We ran optB88-vdW//rev-vdW-DF2 on CH2CHCCH adsorbed on the Al/Rh termination of RhAl(110) (remark: the same calculation in rev-vdW-DF2 missed its lab check on binding energies) and found that its harmonic free energy of adsorption at 10 Pa (200 °C) is -0.72 eV, its harmonic free energy of adsorption at 10 Pa (300 °C) is -0.42 eV and its harmonic free energy of adsorption at 10 Pa (400 °C) is -0.12 eV.
When Mo(111) with adsorbed SiH3OC(CH3)(CHC(CH3)(O)) is calculated with r2SCAN+rVV10//rev-vdW-DF2 (remark: the same calculation in rev-vdW-DF2 missed its lab check on binding energies; a lower, chelated state may have been missed), the harmonic free energy of adsorption at 10 Pa (200 °C) is -2.79 eV, the harmonic free energy of adsorption at 10 Pa (300 °C) is -2.48 eV and the harmonic free energy of adsorption at 10 Pa (400 °C) is -2.17 eV.
When adsorbed WCl3 on Si-terminated tetragonal WSi2(112) is calculated with RPBE//rev-vdW-DF2 (remark: the same calculation in rev-vdW-DF2 missed its lab check on binding energies), the harmonic free energy of adsorption at 10 Pa (200 °C) is -2.45 eV, the harmonic free energy of adsorption at 10 Pa (300 °C) is -2.16 eV and the harmonic free energy of adsorption at 10 Pa (400 °C) is -1.88 eV.
We ran optB88-vdW//rev-vdW-DF2 on EtCpH adsorbed on Co/Si-terminated CoSi2(110) (EtCpH: 1-ethylcyclopentadiene) (remark: the same calculation in rev-vdW-DF2 missed its lab check on binding energies) and found that its harmonic free energy of adsorption at 10 Pa (200 °C) is -0.07 eV, its harmonic free energy of adsorption at 10 Pa (300 °C) is 0.25 eV and its harmonic free energy of adsorption at 10 Pa (400 °C) is 0.58 eV.
When CH3CH(CH3)OH* on Si-terminated C54-TiSi2(111) is calculated with r2SCAN+rVV10//rev-vdW-DF2 (remark: the same calculation in rev-vdW-DF2 missed its lab check on binding energies), the harmonic free energy of adsorption at 10 Pa (200 °C) is 0.64 eV, the harmonic free energy of adsorption at 10 Pa (300 °C) is 0.88 eV and the harmonic free energy of adsorption at 10 Pa (400 °C) is 1.11 eV.
When CH2CNH adsorbed on Ni/Si-terminated NiSi(111) is calculated with optB88-vdW//rev-vdW-DF2 (remark: the same calculation in rev-vdW-DF2 missed its lab check on binding energies), the harmonic free energy of adsorption at 10 Pa (200 °C) is -1.12 eV, the harmonic free energy of adsorption at 10 Pa (300 °C) is -0.83 eV and the harmonic free energy of adsorption at 10 Pa (400 °C) is -0.54 eV.
When C2H2 adsorbed on the Al/Ni termination of NiAl(110) is calculated with rev-vdW-DF2 (remark: this method missed its lab check on binding energies), the harmonic free energy of adsorption at 10 Pa (200 °C) is -0.89 eV, the harmonic free energy of adsorption at 10 Pa (300 °C) is -0.63 eV and the harmonic free energy of adsorption at 10 Pa (400 °C) is -0.37 eV.
When CpH adsorbed on Si-terminated tetragonal MoSi2(112) is calculated with optB88-vdW//rev-vdW-DF2 (remark: the same calculation in rev-vdW-DF2 missed its lab check on binding energies), the harmonic free energy of adsorption at 10 Pa (200 °C) is -0.43 eV, the harmonic free energy of adsorption at 10 Pa (300 °C) is -0.14 eV and the harmonic free energy of adsorption at 10 Pa (400 °C) is 0.14 eV.
When AlH2(acac)* on Cu(111) (acac: acetylacetonate) is calculated with rev-vdW-DF2 (remark: this method missed its lab check on binding energies; some starts fell apart, so it may be short-lived), the harmonic free energy of adsorption at 10 Pa (200 °C) is -0.07 eV, the harmonic free energy of adsorption at 10 Pa (300 °C) is 0.20 eV and the harmonic free energy of adsorption at 10 Pa (400 °C) is 0.48 eV.
When CuI adsorbed on the Al-terminated θ-CuAl2(001) surface is calculated with rev-vdW-DF2 (remark: this method missed its lab check on binding energies), the harmonic free energy of adsorption at 10 Pa (200 °C) is -1.98 eV, the harmonic free energy of adsorption at 10 Pa (300 °C) is -1.73 eV and the harmonic free energy of adsorption at 10 Pa (400 °C) is -1.49 eV.
We ran optB88-vdW//rev-vdW-DF2 on Al(N(CH3)2)2Cp adsorbed on Al-terminated Al3Ti(110) (remark: the same calculation in rev-vdW-DF2 missed its lab check on binding energies) and found that its harmonic free energy of adsorption at 10 Pa (200 °C) is -1.03 eV, its harmonic free energy of adsorption at 10 Pa (300 °C) is -0.69 eV and its harmonic free energy of adsorption at 10 Pa (400 °C) is -0.35 eV.
When CO(ads) on Ru(10-15) is calculated with optB88-vdW//rev-vdW-DF2 (remark: the same calculation in rev-vdW-DF2 missed its lab check on binding energies), the harmonic free energy of adsorption at 10 Pa (200 °C) is -0.82 eV, the harmonic free energy of adsorption at 10 Pa (300 °C) is -0.57 eV and the harmonic free energy of adsorption at 10 Pa (400 °C) is -0.32 eV.
We ran RPBE//rev-vdW-DF2 on CH3CH(CH3)NCCH2 adsorbed on the (111) facet of NiSi2 with Si as the terminating layer (remark: the same calculation in rev-vdW-DF2 missed its lab check on binding energies) and found that its harmonic free energy of adsorption at 10 Pa (200 °C) is 0.59 eV, its harmonic free energy of adsorption at 10 Pa (300 °C) is 0.90 eV and its harmonic free energy of adsorption at 10 Pa (400 °C) is 1.21 eV.
When cyclo[C(CH2CH3)CH2CH2CH2CH](ads) on Rh(211) is calculated with r2SCAN+rVV10//rev-vdW-DF2 (remark: the same calculation in rev-vdW-DF2 missed its lab check on binding energies; the slab's lower magnetic state isn't used), the harmonic free energy of adsorption at 10 Pa (200 °C) is -1.07 eV, the harmonic free energy of adsorption at 10 Pa (300 °C) is -0.80 eV and the harmonic free energy of adsorption at 10 Pa (400 °C) is -0.52 eV.
We ran optB88-vdW//rev-vdW-DF2 on surface-bound SiCl3I on (210)-oriented HfSi (silicon termination, axial lengths b < c < a) (remark: the same calculation in rev-vdW-DF2 missed its lab check on binding energies; an adsorbate has partly split) and found that its harmonic free energy of adsorption at 10 Pa (200 °C) is -0.96 eV, its harmonic free energy of adsorption at 10 Pa (300 °C) is -0.71 eV and its harmonic free energy of adsorption at 10 Pa (400 °C) is -0.46 eV.
We ran optB88-vdW//rev-vdW-DF2 on Rh(acac)3 adsorbed on Si-terminated MnP-type RhSi(011) (axes b < a < c) (acac: acetylacetonate) (remark: the same calculation in rev-vdW-DF2 missed its lab check on binding energies) and found that its harmonic free energy of adsorption at 10 Pa (200 °C) is -0.18 eV, its harmonic free energy of adsorption at 10 Pa (300 °C) is 0.18 eV and its harmonic free energy of adsorption at 10 Pa (400 °C) is 0.53 eV.
We ran rev-vdW-DF2 on Zn(N(CH3)2)(C2H5) adsorbed on W(110) (remark: this method missed its lab check on binding energies; some starts fell apart, so it may be short-lived) and found that its harmonic free energy of adsorption at 10 Pa (200 °C) is -1.38 eV, its harmonic free energy of adsorption at 10 Pa (300 °C) is -1.09 eV and its harmonic free energy of adsorption at 10 Pa (400 °C) is -0.82 eV.
We ran rev-vdW-DF2 on HMe-amd adsorbed on Co/Si-terminated CoSi(100) (HMe-amd: N,N'-dimethylacetamidine) (remark: this method missed its lab check on binding energies) and found that its harmonic free energy of adsorption at 10 Pa (200 °C) is -0.38 eV, its harmonic free energy of adsorption at 10 Pa (300 °C) is -0.06 eV and its harmonic free energy of adsorption at 10 Pa (400 °C) is 0.24 eV.
When surface-bound SiBr2Cl2 on (210)-oriented TiSi (silicon termination, axial lengths b < c < a) is calculated with r2SCAN+rVV10//rev-vdW-DF2 (remark: the same calculation in rev-vdW-DF2 missed its lab check on binding energies), the harmonic free energy of adsorption at 10 Pa (200 °C) is 0.59 eV, the harmonic free energy of adsorption at 10 Pa (300 °C) is 0.84 eV and the harmonic free energy of adsorption at 10 Pa (400 °C) is 1.09 eV.
When SiO adsorbed on the Al/Co termination of CoAl(110) is calculated with rev-vdW-DF2 (remark: this method missed its lab check on binding energies), the harmonic free energy of adsorption at 10 Pa (200 °C) is -1.56 eV, the harmonic free energy of adsorption at 10 Pa (300 °C) is -1.31 eV and the harmonic free energy of adsorption at 10 Pa (400 °C) is -1.07 eV.
We ran rev-vdW-DF2 on CH4 adsorbed on Ru/Si-terminated CsCl-type RuSi(110) (remark: this method missed its lab check on binding energies) and found that its harmonic free energy of adsorption at 10 Pa (200 °C) is 0.67 eV, its harmonic free energy of adsorption at 10 Pa (300 °C) is 0.82 eV and its harmonic free energy of adsorption at 10 Pa (400 °C) is 0.97 eV.
When atomic Cl on the mixed Al/Ir-terminated IrAl(110) surface is calculated with rev-vdW-DF2 (remark: this method missed its lab check on binding energies), the harmonic free energy of adsorption at 10 Pa (200 °C) is -2.33 eV, the harmonic free energy of adsorption at 10 Pa (300 °C) is -2.14 eV and the harmonic free energy of adsorption at 10 Pa (400 °C) is -1.94 eV.
We ran optB88-vdW//rev-vdW-DF2 on Al(CH3)BrCl/γ-TiAl(110) (Al-terminated) (remark: the same calculation in rev-vdW-DF2 missed its lab check on binding energies) and found that its harmonic free energy of adsorption at 10 Pa (200 °C) is -0.42 eV, its harmonic free energy of adsorption at 10 Pa (300 °C) is -0.15 eV and its harmonic free energy of adsorption at 10 Pa (400 °C) is 0.12 eV.
When AlH(CH3)Cl adsorbed on the Al/Sc termination of Al3Sc(111) is calculated with RPBE//rev-vdW-DF2 (remark: the same calculation in rev-vdW-DF2 missed its lab check on binding energies; some starts fell apart, so it may be short-lived), the harmonic free energy of adsorption at 10 Pa (200 °C) is 0.30 eV, the harmonic free energy of adsorption at 10 Pa (300 °C) is 0.56 eV and the harmonic free energy of adsorption at 10 Pa (400 °C) is 0.82 eV.
When SiH3OC(CH3)(CHC(CH3)(O))* on Si-terminated IrSi(011) (b < a < c setting) is calculated with rev-vdW-DF2 (remark: this method missed its lab check on binding energies; a lower, chelated state may have been missed), the harmonic free energy of adsorption at 10 Pa (200 °C) is -0.34 eV, the harmonic free energy of adsorption at 10 Pa (300 °C) is -0.03 eV and the harmonic free energy of adsorption at 10 Pa (400 °C) is 0.28 eV.
We ran rev-vdW-DF2 on HCN adsorbed on Sc/Si-terminated ScSi(010) (axes c < a < b) (remark: this method missed its lab check on binding energies) and found that its harmonic free energy of adsorption at 10 Pa (200 °C) is -0.60 eV, its harmonic free energy of adsorption at 10 Pa (300 °C) is -0.35 eV and its harmonic free energy of adsorption at 10 Pa (400 °C) is -0.11 eV.
We ran rev-vdW-DF2 on CH3CCH adsorbed on the (110) facet of Mo5Si3 with Si as the terminating layer (remark: this method missed its lab check on binding energies) and found that its harmonic free energy of adsorption at 10 Pa (200 °C) is -1.28 eV, its harmonic free energy of adsorption at 10 Pa (300 °C) is -1.01 eV and its harmonic free energy of adsorption at 10 Pa (400 °C) is -0.73 eV.
When SiCl4 adsorbed on Si-terminated NbSi2(10-12) is calculated with rev-vdW-DF2 (remark: this method missed its lab check on binding energies), the harmonic free energy of adsorption at 10 Pa (200 °C) is 0.77 eV, the harmonic free energy of adsorption at 10 Pa (300 °C) is 1.00 eV and the harmonic free energy of adsorption at 10 Pa (400 °C) is 1.22 eV.
We ran r2SCAN+rVV10//rev-vdW-DF2 on MoO2Br adsorbed on the (110) facet of Mo3Si with Si as the terminating layer (remark: the same calculation in rev-vdW-DF2 missed its lab check on binding energies) and found that its harmonic free energy of adsorption at 10 Pa (200 °C) is -3.08 eV, its harmonic free energy of adsorption at 10 Pa (300 °C) is -2.77 eV and its harmonic free energy of adsorption at 10 Pa (400 °C) is -2.47 eV.